Calculated properties

DFT-HSE06 run on In3Ga3Sb2As3P (Cm, No. 8) finished: ΔEf = -0.30 eV atom⁻¹
DSH+SOC run on BaSrSn2N4 (I-4, No. 82), +1% strain along the [110] axis, no transverse cell relaxation finished: calculated bandgap energy = 2.61 eV
OFR2 run on LaNi3ZnAl (P2/m, No. 10) finished: D(E) averaged from about 0.2 eV below to about 0.2 eV above EF = 0.743 states/eV per atom
DFT (LDA) run on YLuNi2Sb2 (P-4m2) finished: mixing enthalpy with respect to F-43m YNiSb and F-43m LuNiSb = 2.644 meV atom⁻¹
DFT-r2SCAN run on Cd2SiS4 (I-42m, No. 121), in the Hg2SiS4 lattice (remark: without LO-TO splitting) finished: highest Γ-point phonon frequency = 525 cm⁻¹
DFT-r2SCAN run on La4S2TeSeH4 (C2/m, No. 12), ε_biax = +0.75% in the (010) plane finished: atomic volume = 20.0 Å^3/atom
r²SCAN+D3(BJ)-ATM run on Mg4BrClI6 (Cm, No. 8) finished: hole effective mass mh* harmonically averaged over directions = 0.693 mₑ, Γ-point frequency of the computational cell's topmost phonon branch = 278.3 cm⁻¹, mixing enthalpy with respect to Pm Mg2BrI3 and Pm Mg2ClI3 = 0.004 meV atom⁻¹
WC run on HfTiZn2 (Fm-3m, No. 225) finished: D(E) averaged from about 0.2 eV below to about 0.2 eV above EF = 0.327 states/eV per atom, average electron speed at the Fermi level = 3.022 10⁵ m/s
DFT-HSE06 run on FrRbTiCl6 (F-43m, No. 216) (remark: doubtful) finished: hole effective mass mh* harmonically averaged over directions = 2.374 mₑ
MACE-MPA-0 (machine-learned potential) run on LaY5Sc2O12 (P1) finished: polycrystalline shear wave velocity = 3.511 km/s, Debye temperature from elastic constants = 475.7 K
PBEsol+DMFT run on Co4Ga3Ge (P4/mmm, No. 123) finished: maximum long-time d-shell magnetic moment in the paramagnetic phase = 0.309 Bohr magnetons, largest instantaneous d-electron local moment = 1.374 Bohr magnetons, quasiparticle mass enhancement = 1.571
DFT-r2SCAN run on Rb3NbO4 (I4/mmm) finished: ΔEf = -1.76 eV atom⁻¹